DFT results

isolated slab with 4 metal-atom layers built from bulk ferroelectric Pca21 ZrO2 in the (101) orientation, polar axis c, bare by r²SCAN+rVV10 (remark: not checked against measurements; the k-mesh can miss a band edge) -> bulk-based EA of the positively polarized surface 1.46 eV, electron affinity from the bulk CBM at the negative polar surface 2.43 eV
free-standing (112) slab of tetragonal (P42/nmc) HfO2 with 16 cation layers, indexed on a 3.6 × 3.6 × 5.2 Å cell, bare, held to its symmetry by one-shot HSE06 on r²SCAN+rVV10 orbitals and geometries (remark: not checked against measurements; keeps its phase only while its symmetry is held; the k-mesh can miss a band edge) -> E_vac − E_CBM(bulk) averaged over both faces 0.50 eV